DFT results

Crystal, Symmetry, Method, D_calc [g/cm³], Decomposition energy ΔEd (compound minus competing phases) [meV atom⁻¹]
LiCuO₂, "I4₁/a, No. 88", r²SCAN+U, 4.65, 65
AgAt (silver astatide), "Fm3̄m, No. 225", r²SCAN+rVV10, 8.77, 33